Computed values

compound	symmetry	case	functional	formation energy of a close antisite pair [eV]
YNi₂B₂C	No. 139	B–Ni exchange defect, charge: 0	DFT-r2SCAN	2.37
LaAl₂Ge₂	No. 164	Al–Ge exchange defect, charge: 0	DFT-r2SCAN	1.68
ordered Ga₀.₂₅Al₀.₇₅N	No. 6	Al–Ga exchange defect, charge: 0	DFT-r2SCAN	-0.04
Pd₅Al₃	No. 55	Al–Pd exchange defect, charge: 0	DFT-r2SCAN	1.20
AuPS4	P-1	P and S on each other's sites, charge: 0	r2SCAN+rVV10	3.58
B20 FeSi	-	Fe–Si exchange defect, charge: 0	DFT-r2SCAN	2.26
Y₅Ge₃	No. 193	Ge–Y exchange defect, charge: 0	DFT-r2SCAN	5.08
Pt₂Sc₂O₇	No. 227	Pt–Sc exchange defect, charge: 0	DFT-r2SCAN	2.80